Computed values

When trigonal Cs3Li2UBr9 in P-3m1, no. 164 is calculated with DFT-HSE06, the highest U on-site moment magnitude within atom-centered spheres is 1.94 μ_B.

We ran r2SCAN+rVV10 on monoclinic Cs2HgF in C2/m, no. 12 and found that its unscreened free-electron (Drude) plasma energy is 2.35 eV, its lowest principal unscreened plasma frequency is 0.44 eV, its lowest-energy plasmon is 2.20 eV, its width of the transparent region above the plasmon frequency is 0.39 eV, its fraction of incident sunlight absorbed by an opaque specimen is 69 % and its daylight transmittance of a 10 nm film is 83 %.